Calculated properties

SrPd4Sn6 (I-42m, tetragonal) | r2SCAN | density of states at the Fermi energy 0.45 per eV per atom
Ni3Al15Ge4 (Im-3m, cubic) | r2SCAN | density of states at the Fermi energy 0.22 per eV per atom
HfNiAu (Cmcm, orthorhombic) | r2SCAN | density of states at the Fermi energy 0.32 per eV per atom
V6Mn5Ga (Immm) | r2SCAN | density of states at the Fermi energy 0.73 per eV per atom
Ta3V8Pt (R3m, rhombohedral) | r2SCAN | density of states at the Fermi energy 0.88 per eV per atom
CoSe (Pmmn, orthorhombic) | r2SCAN+rVV10 | density of states at the Fermi energy 0.43 per eV per atom
Ti6PtZn5 (Cmmm, orthorhombic) | r2SCAN | density of states at the Fermi energy 0.55 per eV per atom
LaYPS (R3m, rhombohedral) | r2SCAN | density of states at the Fermi energy 0.34 per eV per atom
Y6Rh2N (P21/c) | r2SCAN | density of states at the Fermi energy 0.79 per eV per atom
Sc2ZrRu3Ge3 (Amm2, orthorhombic) | r2SCAN | density of states at the Fermi energy 0.38 per eV per atom
Sr2RhPt3Zn4 (P-4m2, tetragonal) | r2SCAN | density of states at the Fermi energy 0.29 per eV per atom
Sc10Sn3Te3 (P-62m) | r2SCAN | density of states at the Fermi energy 0.52 per eV per atom